First-principles data

According to LAK on r²SCAN geometries, a Ga atom (bonded to 4 O and 1 H; to 5 O without the defect; 2.16 Å from the defect) at an O vacancy holding one H (charge -1; as H on metal; the missing O was bonded to 1 In, 2 Ga and 1 Zn; nearest metals Ga at 1.9 Å, Ga at 2.2 Å, In at 2.3 Å, Ga at 2.9 Å and Zn at 3.0 Å) in amorphous InGaZnO4 of low density (4.75 g/cm³) (remark: such values missed their lab check; a learned potential made the glass; metals trap two of the electrons, and in HSE06 such forms are almost never as stable as charge +1) has a ⁷¹Ga quadrupolar coupling constant C_Q of -25.2 MHz. According to r²SCAN+rVV10, the etch step (*O)3SiF + Cl(g) → (*O)2SiClF + *O• (Cl• breaking the Si-O back bond, from the Si side) on F/α-cristobalite SiO2(101) at a coverage of 4.9 nm⁻² (1.63 nm² cell) has a Si-Cl distance at the transition state (a bond that the reaction forms) of 2.08 Å and a silicon–oxygen separation in the transition state for the bond that breaks of 2.10 Å. At the r2SCAN level, the 105 O atoms in amorphous In-Ga-Zn oxide (In:Ga:Zn = 10:1:1) (defect-free, quenched sample 4) (remark: not checked against measurements; a learned potential made the glass) shows an atom-to-atom spread (1σ) of the initial-state O 1s shift of 0.28 eV, a minimum initial-state ΔBE(O 1s) referenced to the average BE of -0.62 eV and a ΔBE_max(O 1s) (initial-state approximation, referenced to the site average) of 0.85 eV. At the DD-PBE0 level, self-trapped holes (a peroxide at charge +2) in amorphous In-Ga-Zn oxide (In:Ga:Zn = 1:3:6) (Fermi level at the conduction band minimum, against the perfect film) (remark: a learned potential made the glass; not checked against measurements, and a related check on crystals missed) shows a standard deviation over sites at the top of the valence band of the formation energy (charge +2) of 0.47 eV. According to r²SCAN on r²SCAN+rVV10 geometries, a surface Si atom (bonded to 2 Si, and to O and Mo of the adsorbate; 0.1 Å above the adsorbate-free surface's top heavy atom) beside reacted MoO2Cl2 (split into Cl2HMoO (with H from the slab, on Si) and O (on Si)) on Si(100)-(2×1), with one H on each dimer atom (coverage 0.85 per nm²) (remark: other products may be lower) has a Si Bader charge (ground state) of 1.03 e and a Bader atomic charge q(Si) in the core-hole final state, hole charge counted of 0.04 e. At the HSE06 level, an O vacancy with added H near the interface of SiO2 on the polar faces of GaN (0.7 Å into the amorphous SiO2 from interface 1, the Ga face, (0001), of GaN against SiO2) (remark: one site in one model; the passivant doesn't stay bonded at the defect; not checked against measurements) shows a binding energy (positive if bound) relative to interstitial H 3.9 Å into the amorphous SiO2 (Fermi level at the VBM of GaN) of -1.37 eV. At the RPBE//rev-vdW-DF2 level, SiH* dissociation into H* and Si* on F-covered Mo(110) (10.7 F atoms nm⁻²) (1.12 nm² cell) (remark: the layer has a lower arrangement that the search missed; the layer rearranges into a higher form than its reference, and a lower one may exist; the saddle is mainly another motion than the bond's breaking) shows a transition-state energy relative to that on the clean surface, both referenced to the gas phase of 0.30 eV. According to transition-state theory with Eckart tunneling on CCSD(T)//ωB97X-D3(BJ), the gas-phase protolysis TaCl5 + H2O2 → Ta(OOH)Cl4 + HCl (remark: the same calculation in ωB97M-V missed its lab check on rates; its basis overbinds saddles with such heavy atoms, so the barrier is probably too low) has a log₁₀ of the rate coefficient in cm³ molecule⁻¹ s⁻¹ at 100 °C in the high-pressure limit of -16.1, a log₁₀ of the rate coefficient in cm³ molecule⁻¹ s⁻¹ at 200 °C in the high-pressure limit of -15.7, a log₁₀ of the rate coefficient in cm³ molecule⁻¹ s⁻¹ at 300 °C in the high-pressure limit of -15.3 and a log₁₀ of the rate coefficient in cm³ molecule⁻¹ s⁻¹ at 400 °C in the high-pressure limit of -15.0.